Crystal; Case; Functional; Remark; Result
non-crystalline Al₂O₃ with 7.2 surface OH groups per square nanometer; "reaction O-H* + GaMe3 → O-GaMe2* + CH4 (GaMe3 = trimethylgallium) at a full inhibitor layer of (dimethylamino)trimethylsilane (bound by SiMe3(NMe2) + H* → SiC3H9* + C2H7N; 2.7 per nm²), less one molecule per cell,, 1.11 nm² periodic slab, gas held at 10 Pa"; transition-state theory on ωB97M-V//r2SCAN+rVV10; "not checked against measurements; one patch of a glass that a learned potential made; the slab has a lower form; with estimated vibrations"; "activation energy of the reaction from the adsorbed state, from the local Arrhenius slope at 250 °C 0.51 eV; log10 of the first-order rate constant for reaction of the adsorbed species, in s⁻¹, at 250 °C 8.3; common logarithm of the rate coefficient for the reverse process (per second) at 250 °C -7.7; k_B T² d ln k_des/dT for the gaseous product at 250 °C 0.17 eV; log10(k_des/s⁻¹) of the gaseous product at 250 °C 10.8; log10 of the reaction probability per surface collision at 250 °C -0.1"
non-crystalline SiO₂ with 4.1 surface OH groups per square nanometer; "reaction O-H* + HfCl4 → O-HfCl3* + HCl at a full inhibitor layer of tris(dimethylamino)(methyl)silane (bound by SiMe(NMe2)3 + H* → SiC5H15N2* + C2H7N; 1.4 per nm²), 1.45 nm² periodic slab, gas held at 10 Pa"; transition-state theory on HSE06-D3(BJ)//r2SCAN+rVV10; "not checked against measurements; one patch of a glass that a learned potential made; the slab has a lower form; with estimated vibrations"; "activation energy of the reaction from the adsorbed state, from the local Arrhenius slope at 250 °C 0.72 eV; log10 of the first-order rate constant for reaction of the adsorbed species, in s⁻¹, at 250 °C 6.2; log10 of the reaction probability per surface collision at 250 °C -3.1"
amorphous Si3N4 with 4.3 NH2 and 4.3 NH per nm²; "reaction N-H* + HfCl4 → N-HfCl3* + HCl at a full inhibitor layer of acetylacetone (enol) (bound by Hacac + NH2* → C5H7O2* + NH3; 3.4 per nm²), 1.16 nm² cell, gas at 10 Pa"; transition-state theory on HSE06-D3(BJ)//r2SCAN+rVV10; "not checked against measurements; an unconfirmed saddle; its edge-sharing tetrahedra may be unusually reactive; one patch of a glass that a learned potential made; the slab has a lower form; with estimated vibrations"; "activation energy of the reaction from the adsorbed state, from the local Arrhenius slope at 250 °C 2.95 eV; log10 of the first-order rate constant for reaction of the adsorbed species, in s⁻¹, at 250 °C -15.3; log10 of the reaction probability per surface collision at 250 °C -19.8"
amorphous HfO2 with 6.7 OH per nm²; "reaction O-H* + HfCp(NMe2)3 → O-Hf(C5H5)(NMe2)2* + HNMe2 (HfCp(NMe2)3 = (cyclopentadienyl)tris(dimethylamido)hafnium) at a full inhibitor layer of CF3COOH (bound by CF3COOH + OH* → C2O2F3* + H2O; 4.2 per nm²), 1.19 nm² cell, gas at 10 Pa"; transition-state theory on r2SCAN+rVV10; "not checked against measurements; an unconfirmed saddle; one patch of a glass that a learned potential made; with estimated vibrations"; "activation energy of the reaction from the adsorbed state, from the local Arrhenius slope at 250 °C 1.70 eV; log10 of the frequency factor for reaction of the adsorbed molecule in s⁻¹ at 250 °C 10.6; log10 of the first-order rate constant for reaction of the adsorbed species, in s⁻¹, at 250 °C -5.8; log10 of the reaction probability per surface collision at 250 °C -18.7"
bare W(110); "reaction [C5H14NSi]* + SiH2I2 → I* + [C5H14NSi]SiH2I* at a full inhibitor layer of (dimethylamino)trimethylsilane (bound by SiMe3(NMe2) → SiC5H14N* + ½ H2; 2.0 per nm²), 1.48 nm² cell, gas at 10 Pa"; transition-state theory on rev-vdW-DF2//r2SCAN+rVV10; "not checked against measurements; with estimated vibrations"; "activation energy of the reaction from the adsorbed state, from the local Arrhenius slope at 400 °C 0.67 eV; log10 of the first-order rate constant for reaction of the adsorbed species, in s⁻¹, at 400 °C 7.9; log10 of the reaction probability per surface collision at 400 °C -7.1"
clean Cu(111) surface; "reaction Ru(EtCp)2 → C14H17Ru* + H* (by C-H scission; Ru(EtCp)2 = bis(ethylcyclopentadienyl)ruthenium) at a full inhibitor layer of 1-hexyne (bound by BuCCH → C6H9* + ½ H2; 6.1 per nm²), less one molecule per cell,, 1.48 nm² periodic slab, gas held at 10 Pa"; transition-state theory on rev-vdW-DF2//r2SCAN+rVV10; "not checked against measurements; the inhibitors move aside, over an unknown barrier; with estimated vibrations"; "activation energy of the reaction from the adsorbed state, from the local Arrhenius slope at 250 °C 2.46 eV; log10 of the first-order rate constant for reaction of the adsorbed species, in s⁻¹, at 250 °C -9.8; common logarithm of the rate coefficient for the reverse process (per second) at 250 °C 7.0; log10 of the reaction probability per surface collision at 250 °C -23.1"
clean TiN(100) surface; "reaction [C2F3O2]* + MoO2Cl2 → Cl* + [C2F3O2]MoO2Cl* at a full inhibitor layer of CF3COOH (bound by CF3COOH → C2O2F3* + ½ H2; 5.6 per nm²), 1.78 nm² periodic slab, gas held at 10 Pa"; transition-state theory on rev-vdW-DF2//r2SCAN+rVV10; "not checked against measurements; from a constrained structure, not a true saddle; with estimated vibrations"; "activation energy of the reaction from the adsorbed state, from the local Arrhenius slope at 400 °C 3.71 eV; log10 of the first-order rate constant for reaction of the adsorbed species, in s⁻¹, at 400 °C -17.2; log10 of the reaction probability per surface collision at 400 °C -33.2"
clean Ru(0001) surface; "reaction Ru(dmbd)(CO)3 → Ru(dmbd)(CO)2* + CO* (Ru(dmbd)(CO)3 = tricarbonyl(2,3-dimethylbutadiene)ruthenium) at a full inhibitor layer of ethanol (bound by EtOH → C2H5O* + ½ H2; 5.7 per nm²), 1.57 nm² periodic slab, gas held at 10 Pa"; transition-state theory on optB88-vdW//r2SCAN+rVV10; "not checked against measurements; from a constrained structure, not a true saddle; the inhibitors move aside, over an unknown barrier; the top may be a constrained point on the way into the layer; with estimated vibrations"; "activation energy of the reaction from the adsorbed state, from the local Arrhenius slope at 250 °C 1.26 eV; log10 of the first-order rate constant for reaction of the adsorbed species, in s⁻¹, at 250 °C 0.0; common logarithm of the rate coefficient for the reverse process (per second) at 250 °C 0.0; log10 of the reaction probability per surface collision at 250 °C -14.1"